formula & symmetry & case & theory & remark & isotropic ²⁷Al HFCC [MHz] & ²⁷Al anisotropic hyperfine constant b (A∥ = a + 2b) [MHz] \\
\hline
wurtzite aluminum nitride & - & vacancy–silicon defect pair (V_N–Si_Al), charge +1, spin 1/2, about Cs symmetry, nucleus: Al with 4 N at 1.88 to 1.90 Å, 6.3 Å from the atom with the most spin, mean of 2 alike & DD-PBE0 on HSE06 geometries & the isotropic part lacks core polarization & 11.5 & 1.25 \\
alpha-Al2O3 & R-3c & Hf on Al's site next to Hf on Al's site, charge -1, spin 1/2, about Ci symmetry, nucleus: Al with 6 O at 1.84 to 2.00 Å, 2.91 Å from the atom with the most spin, mean of 2 alike & HSE06 & the isotropic part lacks core polarization & 9.11 & 0.39 \\